Simulation summary

| formula | symmetry | case | method | result |
|---|---|---|---|---|
| Bi3SbS3Te3 | Cm | I atom occupying a S lattice site (next to 3 Bi), 1 in every 9 substituted | HSE06+D3(BJ) | calculated largest Eg near the Fermi energy 0.703 eV; calculated gap between the highest occupied and lowest unoccupied levels 0.000 eV |
| Mg4IrRh3 | R-3m | Cd atom occupying a Mg lattice site (next to 3 Ir and 5 Rh), 1 in every 16 substituted | MACE-MPA-0 (machine-learned potential) | substitutional energy 0.95 eV |